DFT results

According to DFT (r2SCAN), an In–C defect pair (In_Ge–C_Ge) in alpha-germanium (C3v-symmetric defect of charge -1, computed at the measured unit-cell dimensions) has a mean distance from C to 3 Ge neighbours (for the defect's C, 64-site cell, one k-point) of 2.063 Å and a net spin moment of 0 μB.